First-principles data

Compound	Space group	Method	Relative energy vs. I-4 ordering [meV atom⁻¹]
Cu2GeTe4Zn	Aem2	r2SCAN	49.74